Q: What does HSE06 give for the N–H complex (N(O)–H(i)) in α-quartz SiO2 [P3221] (charge -1, spin 1/2, about C1 symmetry, nucleus: O with 2 Si at 1.60 to 1.69 Å, 2.87 Å from the atom with the most spin) (remark: this charge is never the stable one)?
A: The isotropic ¹⁷O hyperfine coupling a is -119 MHz, the axial ¹⁷O hyperfine coupling b (A∥ = a + 2b) is -12.9 MHz, the quadrupole coupling eQVzz/h of ¹⁷O is -4.67 MHz, the field-gradient asymmetry η is 0.60, the net spin on the atom (in its Voronoi cell) is 0.098 electrons and the net s spin on the atom (in its PAW sphere) is 0.013 electrons.

Q: What does r2SCAN on HSE06 geometries give for the N–N complex (N(O)–N(O)) in m-HfO2 (charge -1, spin 1/2, on the O site with 4 Hf at a mean 2.20 Å and the O site with 4 Hf at a mean 2.20 Å, about Ci symmetry, nucleus: O with 4 Hf at 2.14 to 2.26 Å, 2.78 Å from the atom with the most spin, mean of 2 alike) (remark: this charge is never the stable one; in a test radical the isotropic part was over 25% off the all-electron value)?
A: The isotropic ¹⁷O hyperfine coupling a is -5.26 MHz and the axial ¹⁷O hyperfine coupling b (A∥ = a + 2b) is -3.01 MHz.